First-principles data

According to DFT (PBEsol), Sr$_2$Au$_2$PAs in P$\bar{6}$m2, No. 187 has a c$_{44}$ of 31.70 GPa, a Poisson's ratio (Hill) of 0.264, a longitudinal sound velocity v$_l$ (polycrystalline) of 3.843 km s⁻¹, a speed of sound (shear waves, polycrystal) of 2.178 km s⁻¹ and a θ$_D$ from elastic constants of 252.6 K.
At the MACE-MPA-0 (machine-learned potential) level, MgZnSn2As4 in I-4 shows a c$_{44}$ of 26.45 GPa, a Poisson's ratio (Hill) of 0.342, a longitudinal sound velocity v$_l$ (polycrystalline) of 4.152 km s⁻¹, a speed of sound (shear waves, polycrystal) of 2.033 km s⁻¹ and a θ$_D$ from elastic constants of 225.6 K.
At the hybrid DFT (HSE06) level, CoSc3N in Pm-3m shows a c$_{44}$ of 75.89 GPa, a largest local magnetic moment (spin contribution) of 1.989 Bohr magnetons, a Poisson's ratio (Hill) of 0.254, a longitudinal sound velocity v$_l$ (polycrystalline) of 7.014 km s⁻¹, a speed of sound (shear waves, polycrystal) of 4.028 km s⁻¹ and a θ$_D$ from elastic constants of 519.1 K.
According to PET-OMAD-S (machine-learned potential), YSi$_2$NbO$_8$ in I$\bar{4}$m2, No. 119 has a c$_{44}$ of 88.13 GPa, a Poisson's ratio (Hill) of 0.303, a longitudinal sound velocity v$_l$ (polycrystalline) of 8.374 km s⁻¹, a speed of sound (shear waves, polycrystal) of 4.453 km s⁻¹ and a θ$_D$ from elastic constants of 665.4 K.